DFT results

## LaPd7As2 (I4/mmm), (100) surface, 8.3 Å film
DFT (PBEsol) results
density of states within about 0.2 eV of the Fermi level: 0.424 states/eV per atom

## Ti4Co3Pd (R-3m), (11-20) surface, 10.6 Å thick film
r2SCAN meta-GGA results
remark: doubtful
work function: 4.06 eV

## monocalcium aluminate (CaAl2O4) (P21/m), O-site H (site 3 of 4), 12.5% H substitution
evGW0@r2SCAN results
remark: doubtful
calculated gap between filled and empty levels: 0.799 eV

## L12 PtNi3 (Pm-3m), (111) surface, 4.2 Å thick film
HSE06 hybrid DFT results
remark: doubtful: it includes the strain energy of another functional's geometry
surface energy: 1.32 J/m2

## sodium thioarsenate (Na3AsS4) (Pmn21)
PET-OMAD-S (machine-learned potential) results
elastic Debye temperature: 177.0 K

## Hf3Ti2Se10 (C2/m), 2D sheet, N = 2 layers
rVV10 results
work function: 5.48 eV

## MnNi3S4 (P-43m), Mn-site Sb, site fraction 1/4
r2SCAN meta-GGA results
substitution energy: 4.99 eV

## MgCdS2 (Pna21), (010) surface, 12.2 Å film
HSE12 results
calculated smallest direct gap: 3.861 eV

## Rb2GeClI3 (Immm)
PET-MAD-S 1.6 (machine-learned potential) results
bulk modulus: 16 GPa

## FePt2Ni (I-4m2), (100) surface, 5.6 Å thick film
r2SCAN+rVV10 results
surface energy: 2.61 J/m2

## Fe3Co2 (P4/mmm), (110) surface, 4.0 Å thick film
r2SCAN meta-GGA results
mean distance to the nearest neighbour: 2.357 Å
distance between the film's outermost nuclei: 2.015 Å
shortest distance between two atoms: 2.331 Å

## Pb2SeBr2 (R-3m)
r2SCANh results
calculated band gap: 2.22 eV

## Ba2ZnSi2SO6 (P1), far pair
DD-r2SCANH results
calculated widest gap near the Fermi level: 6.650 eV
calculated gap between filled and empty levels: 6.650 eV

## SrSiV2O8 (P-3), (11-20) surface, 7.9 Å thick film
DFT (PBEsol) results
mean distance to the nearest neighbour: 1.730 Å
distance between the film's outermost nuclei: 7.669 Å
shortest distance between two atoms: 1.608 Å

## Mg3MoN4 (C2/m), (001) surface, 12.1 Å thick film
r2SCAN+D3(BJ) results
surface energy: 1.37 J/m2

## Be2ZnTe3 (Cc), (010) surface, 18.3 Å thick film
HSE06 hybrid DFT results
surface energy: 0.36 J/m2

## Sc2RhGa8 (P4/mmm), neutral vacant Ga site (site 1 of 3), vs. pure elements, 33 atoms/cell
DFT (PBEsol) results
remark: doubtful: it relaxed to a cell whose proportions differ from the given one's by over 8%
formation energy: 0.89 eV

## HfTiTa2Ge2 (I4mm)
PET-OMat-S (machine-learned potential) results
lowest optical phonon at the zone centre (negative if imaginary): 87.29 cm⁻¹

## Cs2Hg3Se4 (C2/m), neutral Se-on-Hg antisite (next to 2 Se), vs. pure elements, 36 atoms/cell
r2SCAN meta-GGA results
remark: doubtful: it includes the strain energy of another functional's geometry
formation energy: 1.27 eV

## La2Sc, slab model of the (110) surface, slab thickness of about 10 Å
HSE06 hybrid DFT results
work function: 2.78 eV

## NiCuAl (Cmcm), (001) surface, 9.5 Å thick film
PET-OMat-S (machine-learned potential) results
surface energy: 1.80 J/m2

## V3AsN (Cmcm)
PET-OMAD-S (machine-learned potential) results
formation energy: -0.89 eV/atom

## CaMgIn (P4/nmm)
r2SCAN meta-GGA results
lattice constant a: 4.497 Å
lattice constant c: 8.270 Å
density: 3.558 g/cm³
mean distance to the nearest neighbour: 3.113 Å
shortest distance between two atoms: 3.025 Å

## B19 WIr, (110) surface, 10.5 Å thick film
vdW-DF3-opt1 results
work function: 4.81 eV

## PbCd5S2Se4 (Cm), neutral vacant S site (3-fold site), vs. pure elements, 36 atoms/cell
r2SCAN meta-GGA results
formation energy: 2.50 eV

## Sc2GaSn3 (I41/amd)
r2SCAN meta-GGA results
volume: 22.1 Å³/atom

## BaZrN2, (100) film, about 10 Å thick, with Pb for the outermost Ba
vdW-DF3-opt2 results
calculated band gap: 1.24 eV

## BaMn2C2 (I4/mmm)
SevenNet-0 (machine-learned potential) results
elastic constant C44: 14.83 GPa
Poisson's ratio (Hill average): 0.314
longitudinal speed of sound in a polycrystal: 4.248 km/s
transverse speed of sound in a polycrystal: 2.210 km/s
elastic Debye temperature: 301.8 K

## MnFe (P-3m1)
DFT-LDA results
density of states within about 0.2 eV of the Fermi level: 1.191 states/eV per atom
mean Fermi velocity: 3.130 10⁵ m/s

## tungstenite (tungsten disulfide) (P63/mmc), W-site Au, site fraction 1/8
OFR2 results
remark: doubtful: it includes the strain energy of another functional's geometry
substitution energy: 6.32 eV

## Ga2V2O7 (C2/m), (010) surface, 12.8 Å thick film
HISS results
net magnetic moment: 0.18 μB/atom

## wurtzite MgSe (P63mc), Sb substituting for Se, 1 in 24
WC results
remark: doubtful: it includes the strain energy of another functional's geometry
substitution energy: 3.56 eV